First-principles data

With r²SCAN, we obtain for CaSi2 in P4332 a Si 3p electron count per atom (filled states) of 3.3 and a centre of gravity of the occupied Si 3p states with respect to the Fermi energy of -3.85 eV.
With r²SCAN, we obtain for K2NaN3H6 in P4_2/m, tetragonal a density of states effective mass for electrons of 0.49 m₀, a conduction band effective density of states Nc at room temperature of 8.5e+18 per cm³, a ΔE to next CB of 1.00 eV, an effective mass of holes of 15 m₀, an effective hole mass for density of states calculations of 12 m₀ and an effective DOS Nv (T = 300 K) of 1e+21 per cm³.
With r2SCAN+rVV10, we obtain for C13H11N3O2Os in P-1, triclinic an energy spacing of the two uppermost valence bands of 0.44 eV.
With r²SCAN, we obtain for Al3Pd3Y2Ca in Amm2, orthorhombic a real permittivity ε′ at 633 nm of -4.4 and an absorptive part ε2 of the complex permittivity for 633 nm light of 12.
Calculations on MoZnF6 in R-3, rhombohedral with HSE yield a calculated Eg (direct) of 2.34 eV.
With r2SCAN+rVV10, we obtain for C16H8N4 in P2_1/c, monoclinic a C 2p electron count per atom (filled states) of 2.7, an occupied C 2p band center relative to the valence band maximum of -4.89 eV, a H 1s electron count per atom (filled states) of 0.7, an occupied H 1s band center relative to the valence band maximum of -5.54 eV, a N 2p electron count per atom (filled states) of 3.5 and an occupied N 2p band center relative to the valence band maximum of -4.02 eV.
With r²SCAN, we obtain for RuTmGe in Pnma, orthorhombic a ħω_p (intraband, unscreened) of 3.12 eV, a smallest principal Drude plasma energy ħω_p of 2.19 eV, a lowest plasmon energy ħω_pl of 17.60 eV, a total solar absorptance of an opaque surface of 49 %, a VLT (10 nm film) of 28 % and a bandwidth of hyperbolic dispersion of 0.00 eV.
With r²SCAN, we obtain for Ca2Pt3Ga5 in Ibam a ρλ figure of merit along the worst transport axis of 39.5 ×10⁻¹⁶ Ω m².